| formula | symmetry | case | functional | remark | surface energy [J/m²] |
|---|---|---|---|---|---|
| FeNi₃P₂(001) surface | C2/c, No. 15 | 10.3 Å film | DFT-PBEsol | - | 1.77 |
| wurtzite-derived ZnTiN₂(010) surface | - | 13.0 Å film | hybrid DFT (HSE06) | - | 1.72 |
| CaLaInGa | F-43m | (110) surface, 5.3 Å film | DFT-PBEsol | - | 0.82 |
| VPd | Pnma | (110) surface, 3.9 Å film | DFT (r2SCAN) | doubtful: the cells may be in different spin or electronic states, so their differences needn't come from the stated change | 1.97 |
| ordered Si₁.₅Ge₀.₅C(010) surface | Cm, No. 8 | 9.3 Å film | DFT (LDA) | doubtful: it includes the strain energy of another functional's geometry | 1.51 |
| CaMgBi(100) surface | I4/mmm, No. 139 | 4.5 Å film | DFT-PBEsol | - | 0.72 |
| Ti6Ni7 | R-3m | (10-11) surface, 8.1 Å film | r²SCAN+rVV10 | - | 2.76 |
| HfTiInN | P-3m1 | (10-10) surface, 8.2 Å film | hybrid DFT (HSE06) | doubtful: it includes the strain energy of another functional's geometry | 2.29 |